Simulation summary

| Compound | Symmetry | System | Method | Result |
|---|---|---|---|---|
| NbTa3 | Immm | at 8 GPa | DFT-PBEsol | D(E) averaged from about 0.2 eV below to about 0.2 eV above E$_{F}$ 1.296 states/eV per atom; mean Fermi velocity ⟨v$_{F}$⟩ 4.691 10⁵ m/s |
| Mo$_{2}$Ru$_{4}$AgAl | R$\bar{3}$m | -3.6% uniaxial strain along [0001], other dimensions held | TM | D(E) averaged from about 0.2 eV below to about 0.2 eV above E$_{F}$ 0.315 states/eV per atom; ΔE vs. the undeformed cell 28.44 meV per atom; uniaxial stress (tension positive) -18.29 GPa |
| Ti$_{2}$N | P6$_{3}$/mmc | - | DFT (LDA) | D(E) averaged from about 0.2 eV below to about 0.2 eV above E$_{F}$ 1.097 states/eV per atom |
| YZnSn$_{2}$ | P4/nmm | - | HISS | D(E) averaged from about 0.2 eV below to about 0.2 eV above E$_{F}$ 0.343 states/eV per atom |
| D022 NbPd3 | I4/mmm | +1.8% shear strain between [110] and [001] | DFT-PBEsol | D(E) averaged from about 0.2 eV below to about 0.2 eV above E$_{F}$ 0.467 states/eV per atom; mean Fermi velocity ⟨v$_{F}$⟩ 4.573 10⁵ m/s; ΔE vs. the undeformed cell 1.852 meV per atom; shearing stress (τ) 2.207 GPa |
| Ru$_{3}$Al$_{5}$ | P2/m | - | DFT-HSE06 | D(E) averaged from about 0.2 eV below to about 0.2 eV above E$_{F}$ 0.323 states/eV per atom; Voigt–Reuss–Hill shear modulus 64.77 GPa; modulus of elasticity (Hill average) 167.0 GPa; VRH Poisson's ratio 0.289; isotropic aggregate V$_{P}$ 6.047 km/s; polycrystalline transverse sound velocity 3.292 km/s |
| Mo$_{2}$Cu$_{3}$Ni | P$\bar{6}$m2 | - | DFT-r2SCAN | D(E) averaged from about 0.2 eV below to about 0.2 eV above E$_{F}$ 0.741 states/eV per atom; Voigt–Reuss–Hill shear modulus 43.75 GPa; modulus of elasticity (Hill average) 122.3 GPa; elastic modulus C$_{11}$ 275.5 GPa; elastic modulus C$_{12}$ 235.4 GPa; elastic modulus C$_{13}$ 111.7 GPa |
| CaZr$_{2}$Ir$_{2}$ | I4/mmm | +3% biaxial strain in the (001) plane, other dimensions held | DFT-HSE06 | D(E) averaged from about 0.2 eV below to about 0.2 eV above E$_{F}$ 0.600 states/eV per atom; ΔE vs. the undeformed cell 32.48 meV per atom; average in-plane stress (tensile positive) 7.236 GPa |